DFT results

| Formula | Symmetry | Case | Method | Remark | Result |
|---|---|---|---|---|---|
| triclinic Sn$_{5}$Ge$_{2}$Si$_{5}$ | P1 | neutral $\mathrm{V_{Si}}$ center (next to 2 Ge, 1 Si and 1 Sn), 24-atom simulation cell, with respect to the elemental phases | r²SCAN | doubtful | formation enthalpy 1.3 eV |
| tetragonal ordered Mg$_{0.125}$Cd$_{0.75}$Zn$_{0.125}$Se | P$\bar{4}$2m | $\mathrm{S_{Se}}$ center (next to 3 Cd and 1 Mg), substitution level 1/16 | HSE | - | theoretical largest eigenvalue gap in the neighborhood of the Fermi level 1.830 eV; theoretical energy of the lowest unoccupied state relative to the highest occupied state 1.830 eV |
| tetragonal CaMgF$_{4}$ | I4$_{1}$md | - | PBE0 | - | theoretical bandgap 9.7 eV |
| tetragonal CdF$_{2}$ | P4$_{2}$/mnm | $\mathrm{Ga_{Cd}}$ center, substitution level 1/8 | r²SCAN | - | substitutional energy 0.1 eV |
| (101) tetragonal La$_{3}$Zn$_{2}$ surface | I4/mmm | 7.3 Å thick layer | r²SCAN | - | avg. NN distance r$_{NN}$ 3.073 Å; z$_{max}$ − z$_{min}$ of the slab's atomic positions 6.398 Å; separation of the closest pair of atoms 3.004 Å |
| Ba$_{2}$As | - | (100) thin film, roughly 10 Å in thickness, outermost Ba sites occupied by Sr | r²SCAN | - | work function 2.0 eV |
| tetragonal Ti$_{2}$NbRu$_{3}$ | P4/mmm | - | MACE-MPA-0 (machine-learned potential) | - | B$_{0}$ 217 GPa |
| (001) tetragonal Sc$_{2}$Ge surface | P4/nmm | 14.8 Å thick layer | vdW-DF3-opt2 | - | electronic DOS in a window of about ±0.2 eV centered on the Fermi energy 0.698 states/eV per atom |